Computed values

formula & system & method & remark & result \\
\hline
Si0.5Ge0.5(100)-(2×1) surface, each dimer atom capped by one F & etch step F2(g) → F (on a further Si and a further Ge) + F (on the site's own Ge), with the surface's Si-Ge parted (the first reaction of F2 near the Ge-Ge back bond of (*Ge)GeF3; once the site has reacted with 2 F2), 1.22 nm² supercell & RPBE//r²SCAN+rVV10 & not checked against measurements; one random arrangement of the alloy & adsorption energy before reaction (negative if bound) 0.16 eV; reaction energy from the separated reactants to the product -5.03 eV \\
otherwise H-covered diamond(001)-2×1 & reaction H(g) + SiH3* → SiH2* + H2(g) (abstraction by a radical) at a surface C atom, H on an adjacent C, 1.01 nm² surface cell & r²SCAN+rVV10 & not checked against measurements & adsorption energy before reaction (negative if bound) -0.06 eV; reaction energy after desorption of the gaseous product, relative to the separated reactants -0.71 eV; reaction energy to the adsorbed product state, referenced to the separated reactants, before desorption -0.75 eV; desorption energy E_des (gaseous product) 0.04 eV \\